Crystal  Space group  Theory  Wavelength (dip in reflectance) [nm]  Reflectance (dip in reflectance) [%]
CdHg4Sc3  R-3m  DFT (r2SCAN)  420  47